Computed values

Task: estimate the r2SCAN result for hexagonal Pd6Te5Se [P-62m].
Answer: G-modulus 17 GPa and modulus of elasticity in tension 49 GPa